Calculated properties

Compound; Symmetry; Case; Method; Remark; Defect formation energy [eV]
MgFr2H4; I4/mmm, no. 139; neutral H vacancy defect (VH) (6-fold site), 35-atom cell, from the pure elements; BLYP; doubtful: it includes the strain energy of another functional's geometry; 1.1
Sr3Ti2SnO9; P-3m1; neutral Sn-on-Ti antisite, 30-atom cell, from the pure elements; HSE06; doubtful: it includes the strain energy of another functional's geometry; 5.3
ordered Sc0.4Al0.6N; Imm2, no. 44; neutral Sc vacancy defect (VSc), 50-atom cell, from the pure elements; r²SCAN; -; 9.2
ordered In1.5Ga1.5NAs2; Cm, no. 8; neutral As vacancy defect (VAs) (site 3 of 3), 36-atom cell, from the pure elements; optB86b-vdW; doubtful: it includes the strain energy of another functional's geometry; 2.4
LaZn5Ga7; C2; neutral Zn vacancy (next to 6 Ga and 4 Zn), 26-atom cell, from the pure elements; MACE-MPA-0 (machine-learned potential); -; 0.1
HfSn2SiO6; R3, no. 146; neutral Hf antisite on the Si site (HfSi), 40-atom cell, from the pure elements; rVV10; doubtful; -2.4
ordered Ta0.75Nb0.25Co3; P-6m2, no. 187; neutral Ta vacancy defect (VTa) (site 1 of 2), 48-atom cell, from the pure elements; PBEsol; doubtful: the cells may be in different spin or electronic states, so their differences needn't come from the stated change; 5.3
Al2Cu2Ni; R3m, no. 160; neutral Cu antisite on the Al site (CuAl) (next to 6 Al and 6 Cu), 35-atom cell, from the pure elements; HSE06; doubtful: it includes the strain energy of another functional's geometry; -0.3